Computed values

At the r²SCAN level, MnFeCo14 in Cmmm shows a plasma energy ħω_p of 7.03 eV, a Fermi velocity vF (rms) of 5.06 ×10⁵ m/s, an electrical resistivity times electron MFP of 6.58 ×10⁻¹⁶ Ω m², a ħω_p,min of 6.53 eV, a plasma frequency along the direction where it is highest of 7.39 eV and a ρ × λ (best axis) of 5.48 ×10⁻¹⁶ Ω m².